First-principles data

r²SCAN+rVV10 predicts that orthorhombic Rb2CoO3 [Cmcm, #63] has a largest site-resolved magnetic moment of 1.93 Bohr magnetons, a net magnetization of 0.00 T and a lowest energy among non-FM spin configurations, referenced to FM of -27 meV per magnetic atom.